{"compound": "beta-trisilicon tetranitride", "space_group": "P63/m, #176", "system": "Sb(Si) center, charge 0, spin 1/2, about Cs symmetry, nucleus: N with 3 Si at 1.71 to 1.74 Å, 4.54 Å from the atom with the most spin, mean of 2 alike", "method": "PBEsol on HSE06 geometries", "remark": "this charge is never the stable one", "¹⁴N isotropic hyperfine coupling constant [MHz]": 5.32, "¹⁴N dipolar HFCC A_dip (A∥ = A_iso + 2A_dip) [MHz]": 0.42, "¹⁴N nuclear quadrupole coupling constant [MHz]": -1.93, "Voronoi atomic spin population ρ [electrons]": 0.010}
{"compound": "hexagonal gallium mononitride", "system": "B(Ga)–V(Ga), charge 0, spin 3/2, about C1 symmetry, nucleus: N with 1 B at 1.60 Å and 2 Ga at 1.99 to 2.00 Å, with the most spin", "method": "DD-PBE0 on HSE06 geometries", "¹⁴N isotropic hyperfine coupling constant [MHz]": 10.8, "¹⁴N dipolar HFCC A_dip (A∥ = A_iso + 2A_dip) [MHz]": 12.7, "¹⁴N nuclear quadrupole coupling constant [MHz]": 3.52, "Voronoi atomic spin population ρ [electrons]": 0.810}
{"compound": "2H-aluminium nitride", "system": "C(N)–V(N), charge +1, spin 1/2, about Cs symmetry, nucleus: N with 4 Al at 1.89 to 1.92 Å, 3.7 Å from the atom with the most spin", "method": "HSE06", "¹⁴N isotropic hyperfine coupling constant [MHz]": 6.18, "¹⁴N dipolar HFCC A_dip (A∥ = A_iso + 2A_dip) [MHz]": 1.72, "¹⁴N nuclear quadrupole coupling constant [MHz]": 0.62, "asymmetry parameter η": 0.13, "Voronoi atomic spin population ρ [electrons]": 0.033, "s-projected spin magnetization within the atom's PAW sphere [electrons]": 0.002}
{"compound": "sinoite (disilicon dinitride oxide)", "system": "O(N)–V(N), charge -1, spin 1/2, about C1 symmetry, nucleus: N with 3 Si at 1.71 to 1.80 Å, 3.77 Å from the atom with the most spin", "method": "r2SCAN on HSE06 geometries", "remark": "in a test radical the isotropic part was over 25% off the all-electron value", "¹⁴N isotropic hyperfine coupling constant [MHz]": 32.5, "¹⁴N dipolar HFCC A_dip (A∥ = A_iso + 2A_dip) [MHz]": 1.97}